r²SCAN+D4 run on tetragonal Al2Te5 in I4/m finished: highest Γ-point phonon frequency of the simulation cell = 350.0 cm^-1
r2SCAN run on orthorhombic Sr2Ru4Si2AsP in Amm2 finished: volume per atom = 18.4 A^3/atom